Compound  Symmetry  Theory  Remark  Calculated E_gap [eV]
Ag2TlAsS4  I222  HSE06  doubtful  2.15